Calculated properties

In the lab, La3S4 (I-43d) shows a = 8.748 Å (Th3P4 type). Within revTPSS, Th3P4-type La3S4 is found to have a lattice constant a of 8.706 Å.